First-principles data

Compound; Case; Method; Remark; Result
bare (0001) β-Si₃N₄; "surface Si atom (bonded to 3 N, and to N of the adsorbate; 0.3 Å below the adsorbate-free surface's top heavy atom; one of 3 alike) beside intact adsorbed Ti(NMe2)4, coverage 0.67 per nm²"; HSE06 ΔSCF on r2SCAN+rVV10 geometries; "its lab check passed, but had no case like this; the surface is metastable, as it has a lower form; at best metastable, as a reacted form is lower"; "Si 2p3/2 binding energy (referenced to the vacuum level of the adsorbate-free surface, calibrated to one measured line) 106.86 eV; binding energy offset of the silicon 2p3/2 photoemission peak from the substrate's own peak 0.04 eV"
the gas-phase protolysis SnH2(CH3)2 + H2 → SnH3(CH3) + CH4; -; transition-state theory with Eckart tunneling on CCSD(T)//ωB97X-D3(BJ); "the same calculation in ωB97M-V missed its lab check on rates; its basis overbinds saddles with such heavy atoms, so the barrier is probably too low"; "common logarithm of the high-pressure limiting rate coefficient in cm³ molecule⁻¹ s⁻¹ at 100 °C -49.6; common logarithm of the high-pressure limiting rate coefficient in cm³ molecule⁻¹ s⁻¹ at 200 °C -42.7; common logarithm of the high-pressure limiting rate coefficient in cm³ molecule⁻¹ s⁻¹ at 300 °C -37.5; common logarithm of the high-pressure limiting rate coefficient in cm³ molecule⁻¹ s⁻¹ at 400 °C -33.7"
reaction Rh(acac)(cod)* → Rh(cyclo[CCH2CH2CHCHCH2CH2CH])(acac)* + H* on Rh(211) precovered with 7.9 O per nm²; 1.78 nm² cell, acac: acetylacetonate, cod: 1,5-cyclooctadiene; optB88-vdW//rev-vdW-DF2; "the same calculation in rev-vdW-DF2 missed its lab check on clean surfaces' barriers; the surface itself rearranges"; forward barrier Ea,fwd, referenced to the adsorbed reactant 1.09 eV
bare AlN(10-10); ordered monolayer of the sulfonic acid C18H38O3S (R-SO3H → RSO3* + H*, R = octadecyl, H* on a surface anion), 2.59 molecules per nm², 2 per cell; rev-vdW-DF2; -; "no. of gauche bonds in tails 0 per cell; mean count of surface attachment bonds 2 per molecule; mean bond length between adsorbate O and surface Al 1.88 Å"
amorphous Ga-Zn mixed oxide with a molar Ga-to-Zn ratio of 1:2; "O atom (bonded to 3 Ga; 2.31 Å from the defect) at an O vacancy (charge 0; the missing O was bonded to 2 Ga and 1 Zn; nearest metals Zn at 1.5 Å, Ga at 1.9 Å, Ga at 2.4 Å, Ga at 2.9 Å and Zn at 3.2 Å)"; r²SCAN; "such values missed their lab check; a learned potential made the glass; includes a lasting rearrangement of the glass"; "C_Q(¹⁷O) 5.52 MHz; quadrupolar asymmetry 0.05"
aqueous-phase Si–N bond breaking by HF in silicon nitride modeled by the Si(OH)₃-NHSiH₃ cluster; 1 further explicit water, etchant at 1 mol/L, associative path; ωB97M-V/SMD//B3LYP-D4; "this method missed its lab check; ωB97M-V's Si-N barriers are far below those from measured etch rates"; "gas-phase ΔEel part of the activation Gibbs energy at 25 °C 1.6 kJ/mol; contribution of implicit solvation to the free energy of activation at 25 °C -1.9 kJ/mol; zero-point vibrational energy (ZPVE) contribution to the Gibbs energy of activation at 25 °C 15.9 kJ/mol; ΔH_therm contribution to ΔG‡(25 °C) -3.1 kJ/mol; −TΔ‡S (25 °C) 49.2 kJ/mol"
2×1-reconstructed Ge(001), otherwise H-terminated; "reaction BCl2* + H* → BCl* + HCl(g) (elimination from an adsorbed fragment; the group's Cl leaves with the other site's H, and its B atom bonds to that site) at the two atoms of one dimer (Ge-BCl2 and Ge-H), 2.56 nm² cell"; r2SCAN+rVV10; "not checked against measurements; other bonds change too"; activation energy of the reverse reaction starting from the adsorbed products 0.32 eV
rearranged amorphous SiO₂ with F; one impact of a neutral 5 eV Cl atom, incident along the normal, on a line that passes 0.56 Å from F 1.4 Å below the top and 0.92 Å from Si 2.3 Å below the top, slab at 0 K, depths below the host's highest atom, negative above it; r2SCAN molecular dynamics; "one trajectory, not a mean; a learned potential made the glass"; "distance from the projectile to the nearest atom at 1.3 fs 3.26 Å; distance from the projectile to the nearest atom at 13.3 fs 2.64 Å; distance from the projectile to the nearest atom at 25.5 fs 2.05 Å; distance from the projectile to the nearest atom at 36.1 fs 1.82 Å; distance from the projectile to the nearest atom at 44.8 fs 2.04 Å; distance from the projectile to the nearest atom at 82.2 fs 2.02 Å"